CaGe2P2 (P42mc) by r²SCAN shifted to the HSE06 gap → long-wavelength refractive index 3.32, optical dielectric constant 11.1, index of refraction at 589 nm 4.12, birefringence in the long-wavelength limit 0.315, birefringence at a wavelength of 589 nm 0.422, absorption threshold for vertical transitions at α = 1 μm⁻¹ 1.93 eV
KNb3O6(TeO3)2 (Pbcm) by r²SCAN shifted to the HSE06 gap → long-wavelength refractive index 2.09, optical dielectric constant 4.38, index of refraction at 589 nm 2.16, birefringence in the long-wavelength limit 0.104, birefringence at a wavelength of 589 nm 0.118, Abbe no. 23